compound  case  theory  remark  result
an O vacancy with added F near the interface of Hf0.5Zr0.5O2/SiO2 on Si(001)  0.1 Å into the amorphous SiO2 from interface 2, the first interface of SiO2 with Hf0.5Zr0.5O2  HISS  one site in one model; not checked against measurements  passivation reaction energy (negative if exothermic) exchanging atoms with F2 molecules (Fermi level at mid-gap of Si) -6.10 eV; passivation reaction energy (negative if exothermic) from HF, releasing 1/2 H2 (Fermi level at mid-gap of Si) -3.06 eV
O vacancy decorated with 2 F atoms near the (001) interface of monoclinic HfO$_{2}$ on amorphous SiO$_{2}$  z = 0.8 Å into m-HfO$_{2}$, with z = 0 at interface 2  HSE06  one site in one model; a lower state of another sort isn't counted; not checked against measurements  passivation reaction energy (negative if exothermic) exchanging atoms with F2 molecules (Fermi level at mid-gap of monoclinic HfO2) -8.99 eV; passivation reaction energy (negative if exothermic) from 2 HF, releasing H2 (Fermi level at mid-gap of monoclinic HfO2) -3.18 eV
an O vacancy with added 2 F near the interface of SiO2 on the polar faces of 4H-SiC  2.6 Å into the amorphous SiO2 from interface 1, the Si face, (0001), of 4H-SiC against SiO2  r2SCAN  one site in one model; not checked against measurements  passivation reaction energy (negative if exothermic) exchanging atoms with F2 molecules (Fermi level at mid-gap of 4H-SiC) -8.94 eV; passivation reaction energy (negative if exothermic) from 2 HF, releasing H2 (Fermi level at mid-gap of 4H-SiC) -3.31 eV
V_O–2F complex near the Al$_{2}$O$_{3}$/As-terminated GaAs(001) interface  1.8 Å deep in a-Al$_{2}$O$_{3}$ from interface 1 (top As-terminated (001) surface of GaAs)  HSE06  one site in one model; not checked against measurements  passivation reaction energy (negative if exothermic) exchanging atoms with F2 molecules (Fermi level at mid-gap of GaAs) -9.71 eV; passivation reaction energy (negative if exothermic) from 2 HF, releasing H2 (Fermi level at mid-gap of GaAs) -3.90 eV